Computed values

PBEsol ΔSCF on r2SCAN+rVV10 geometries run on β-Si₃N₄(0001) slab terminated by 6.0 NH₂ and 6.0 NH per square nanometer of surface, surface N atom (bonded to H and Si, and to Hf of the adsorbate; accepting an H bond from N, donating an H bond to N; 0.1 Å above the adsorbate-free surface's top heavy atom) beside the adsorbed product of the step N-Hf(C5H5)(NMe2)2* + N2H4 → N-Hf(C5H5)(NMe2)(NHNH2)* + HNMe2 (earlier: HfCp(NMe2)3 binds at N-H and loses NMe2 as HNMe2), surface coverage 0.67 nm⁻² (remark: its lab check passed, but had no case like this; the product may have lower forms) finished: N 1s XPS binding energy referred to the vacuum level of the surface before adsorption and calibrated to a single measured peak = 400.46 eV, N 1s core-level shift with respect to the substrate line = -0.09 eV